First-principles data

- amorphous Ga-Zn oxide (Ga:Zn = 1:5), Zn atom (bonded to 4 O; 3.16 Å from the defect) at an O vacancy with one H 2.3 Å away (charge -1; as H on metal; the missing O was bonded to 2 Ga and 1 Zn; the metals nearest to the vacant site are Ga at 1.6 Å, Ga at 1.8 Å, Zn at 2.5 Å, Zn at 2.9 Å and Zn at 3.3 Å): r²SCAN (remark: such values missed their lab check; a learned potential made the glass; metals trap two of the electrons, and in HSE06 such forms are almost never as stable as charge +1) quadrupole coupling C_Q of ⁶⁷Zn 15.0 MHz, field-gradient asymmetry η 0.18
- non-crystalline In–Ga–Zn oxide with [In]:[Ga]:[Zn] = 1:3:2, Zn atom (bonded to 4 O; 3.01 Å from the defect) at interstitial H (charge +1; as a hydroxyl; nearest metals Ga at 2.4 Å, Zn at 2.6 Å, Ga at 2.7 Å, Ga at 2.9 Å and Zn at 3.0 Å): r²SCAN (remark: such values missed their lab check; a learned potential made the glass) quadrupole coupling C_Q of ⁶⁷Zn 16.8 MHz, field-gradient asymmetry η 0.60
- amorphous indium zinc oxide with an atomic In:Zn ratio of 1:5, Zn atom (bonded to 4 O; 3.10 Å from the defect) at interstitial H (charge -1; as a hydroxyl; nearest metals Zn at 2.5 Å, Zn at 2.5 Å, Zn at 2.5 Å, Zn at 2.6 Å and Zn at 3.1 Å): LAK on r2SCAN geometries (remark: such values missed their lab check; a learned potential made the glass; it may ionize in a larger cell; metals trap two of the electrons, and in HSE06 such forms are almost never as stable as charge +1) quadrupole coupling C_Q of ⁶⁷Zn 15.3 MHz
- amorphous In-Ga-Zn oxide (In:Ga:Zn = 4:1:1), Zn atom (bonded to 4 O; 2.12 Å from the defect) at an O vacancy holding one H (charge +1; as H on metal; the missing O was bonded to 2 In, 1 Ga and 1 Zn; nearest metals Ga at 1.6 Å, Zn at 2.1 Å, In at 2.4 Å, In at 2.5 Å and Ga at 3.2 Å): HSE06 on r2SCAN geometries (remark: such values missed their lab check; a learned potential made the glass) quadrupole coupling C_Q of ⁶⁷Zn -30.8 MHz
- non-crystalline In–Ga–Zn oxide with [In]:[Ga]:[Zn] = 2:1:3, Zn atom (bonded to 4 O; to 5 O without the defect; 3.76 Å from the defect) at an O vacancy holding one H (charge -1; as H on metal; the missing O was bonded to 2 In and 2 Zn; nearest metals Zn at 1.7 Å, In at 1.8 Å, Zn at 2.0 Å, In at 2.4 Å and In at 3.5 Å): HSE06 on r2SCAN geometries (remark: such values missed their lab check; a learned potential made the glass; it may ionize in a larger cell; metals trap two of the electrons, and in HSE06 such forms are almost never as stable as charge +1) quadrupole coupling C_Q of ⁶⁷Zn 15.0 MHz
- amorphous indium zinc oxide with an atomic In:Zn ratio of 1:1, Zn atom (bonded to 3 O; to 4 O without the defect; 1.99 Å from the defect) at an O vacancy (charge 0; the missing O was bonded to 1 In and 3 Zn; nearest metals In at 1.9 Å, Zn at 2.0 Å, Zn at 2.3 Å, Zn at 2.4 Å and In at 2.9 Å): LAK on r2SCAN geometries (remark: such values missed their lab check; a learned potential made the glass; it may ionize in a larger cell) quadrupole coupling C_Q of ⁶⁷Zn 12.8 MHz
- amorphous gallium zinc oxide with an atomic Ga:Zn ratio of 2:1, Zn atom (bonded to 4 O; 2.31 Å from the defect) at interstitial H (charge -1; as a hydroxyl; nearest metals Zn at 2.3 Å, Ga at 2.4 Å, Zn at 2.9 Å, Ga at 2.9 Å and Ga at 3.1 Å): LAK on r2SCAN geometries (remark: such values missed their lab check; a learned potential made the glass; metals trap two of the electrons; includes a lasting rearrangement of the glass) quadrupole coupling C_Q of ⁶⁷Zn -8.6 MHz
- amorphous indium zinc oxide with an atomic In:Zn ratio of 1:3, Zn atom (bonded to 3 O; to 5 O without the defect; 1.85 Å from the defect) at an O vacancy holding one H (charge -1; as H on metal; the missing O was bonded to 1 In and 3 Zn; nearest metals In at 1.7 Å, Zn at 1.9 Å, Zn at 2.0 Å, Zn at 2.2 Å and Zn at 3.1 Å): HSE06 on r2SCAN geometries (remark: such values missed their lab check; a learned potential made the glass; it may ionize in a larger cell; metals trap two of the electrons, and in HSE06 such forms are almost never as stable as charge +1) quadrupole coupling C_Q of ⁶⁷Zn 8.5 MHz